1. the gas-phase dissociative electron attachment e⁻ + La(NH2)(OEt)2 → La(NH2)(OEt)⁻ + OEt: r²SCAN-D4//ωB97X-D3(BJ) (remark: not checked against measurements; a structure keeps a stray imaginary mode) reaction threshold energy from thermochemistry at 0 K 3.97 eV
2. the gas-phase dissociative ionization e⁻ + PdCp(OH) → Pd(OH)⁺ + Cp + 2 e⁻: CCSD(T)//ωB97X-D3(BJ) (remark: not checked against measurements; a ground state's spin is unsure) reaction threshold energy from thermochemistry at 0 K 11.44 eV